Computed values

substitutional Sb at the Ti site 3.1 Å below the Si/Ti-terminated TiSi(210) surface, axes b < c < a
functional: r2SCAN+rVV10 on rescaled rev-vdW-DF2 geometries
remark: the same calculation in rev-vdW-DF2 missed its lab check on pure metals
substitution energy of Sb for Ti (Sb referenced to gas-phase SbH3 minus 3/2 H2, Ti to solid Ti): 3.18 eV
solute segregation energy (zero at the corresponding site 5.1 Å deep, negative where this site is more stable): -0.85 eV